DFT results

Task: estimate the DFT-HSE06 result for substitutional In on the Ti site (In_Ti) (site 1 of 6) in Ti5O9 (P-1) (1-in-10 replacement).
Answer: near-Fermi-level density of states (DOS, window half-width ≈ 0.4 eV) 0.064 states/eV per atom, near-EF spin polarization 69.17 %, total spin moment per cell 3 μ_B and maximum atom-resolved spin moment 0.525 μ_B

Task: estimate the optPBE-vdW result for Mg substituting for Al in fluorite-type PtAl2 (Fm-3m) (1 in 16).
Answer: near-Fermi-level density of states (DOS, window half-width ≈ 0.4 eV) 0.388 states/eV per atom